Simulation summary

Within DFT-r2SCAN, a neutral oxygen vacancy (site 1 of 9) in La5LuO9 (P3m1, no. 156) (45-atom supercell, elemental reference states) (remark: doubtful: it includes the strain energy of another functional's geometry) is found to have an E_f of 6.93 eV.

Within rVV10, a 2D sheet of Ta2Mo3S5Se5 (Cm, no. 8) (2L) (remark: doubtful) is found to have a vacuum work function of 5.65 eV.

Sr3LiIn2 (P2/m, no. 10) was studied in HSE03, where its calculated energy band gap equals 0.00 eV.

A (100)-oriented surface of ordered Ge0.25Si0.75 (P-4m2, no. 115) (H-passivated thin film, t = 13.6 Å) was studied in HSEsol, where its calculated direct band gap equals 1.437 eV.

A neutral antimony vacancy in Au3In2Sb (C2/m, no. 12) (supercell of 36 atoms) was studied in DFT-HSE06 (remark: doubtful), where its DOS near EF (about ±0.4 eV) equals 0.299 states/eV per atom.

Within rev-vdW-DF2, a (10-10)-oriented surface of TiTa6Nb2 (P-3m1, no. 164) (thickness t = 8.0 Å) is found to have a DOS near EF (about ±0.2 eV) of 1.420 states/eV per atom.

A (101)-oriented surface of Gd2O2Te (I4/mmm, no. 139) (thickness t = 11.2 Å) was studied in DFT-r2SCAN, where its largest atomic spin magnetic moment equals 6.756 μ_B.

A (110)-oriented surface of MgZrIrAl (F-43m, no. 216) (thickness t = 6.8 Å) was studied in DFT-HSE06 (remark: doubtful: it includes the strain energy of another functional's geometry), where its surface energy σ equals 1.72 J/m^2.

Within r2SCAN+rVV10, a substitutional antimony impurity at the sulfur site in MoSTe (Pnma, no. 62) (1 of 8 replaced) is found to have an energy of substitution of 2.49 eV.

Within DFT-PBEsol, a substitutional tin impurity at the aluminum site in Sr3NiAl3Ge2 (P-62m, no. 189) (x_Sn = 5.56%) is found to have a DOS near EF (about ±0.4 eV) of 0.430 states/eV per atom.

Within DFT-r2SCAN, SnSSe (Pmc2_1, no. 26) is found to have a strong-absorption edge at α = 10 × 10⁴ cm⁻¹ of 2.276 eV, a reflectivity R(λ = 589 nm) of 30.50 %, a n at 589 nm of 3.437, an extinction coefficient at 589 nm of 0.306, a n at 193 nm of 2.212 and an extinction coefficient at 193 nm of 2.512.

Within DFT-PBEsol, Ag2CuAl2 (R3m, no. 160) is found to have a cell volume per atom of 15.3 Å^3/atom.

Within DFT-r2SCAN, ordered Cd0.2Hg0.8S0.4Te0.6 (Cm, no. 8) is found to have a cell parameter a of 7.719 Å, a lattice constant b of 4.483 Å, a unit-cell parameter c of 18.44 Å, a D_calc of 7.155 g/cm^3, a mean nearest-neighbor separation of 2.694 Å and a S–neighbour distance averaged over the 4 closest atoms of 2.643 Å.

Within DFT-r2SCAN, a substitutional cadmium impurity at the silver site (site 1 of 3) in CsAg3F6 (P1, no. 1) (1 of 9 replaced) is found to have a cell parameter a of 6.095 Å, a lattice constant b of 6.127 Å, a unit-cell parameter c of 6.182 Å and an average distance from the impurity site to the 6 nearest atoms of 2.230 Å.

Within DFT-HSE06, TiRuIrSn (Imm2, no. 44) is found to have a calculated energy band gap of 0.00 eV.

Within DFT (LDA), Sc4O (Pm-3m, no. 221) is found to have a DOS near EF (about ±0.4 eV) of 1.406 states/eV per atom.